With PBE, we obtain for Sn substituting for In in InGa2BP4 (P3m1) (1 in 4) a substitution energy E_sub of 0.51 eV.
Calculations on a substitutional Cl impurity at the Te site (Cl_Te) in CdZn3S3Te (P3m1) (1 in every 4 substituted) with r2SCAN yield a substitution energy E_sub of 0.29 eV.